Computed values

Zn-Zr co-doped h-BN-like AlN (8.33% Zn, 8.33% Zr of cation sites), constrained to be planar (clamped to the wurtzite phase's (0001) plane at +2% biaxial strain, one quasi-random Al40Zn4Zr4N48 cell) was studied in r²SCAN (remark: not checked against measurements), where its energy relative to the wurtzite film equals 236.6 meV per formula unit.

Within PBEsol, Zn-Zr co-doped h-BN-like AlN (16.7% Zn, 16.7% Zr of cation sites), constrained to be planar (clamped to the wurtzite phase's (0001) plane at 0% biaxial strain, one quasi-random Al32Zn8Zr8N48 cell) (remark: not checked against measurements) is found to have an energy relative to the wurtzite film of 276.5 meV per formula unit.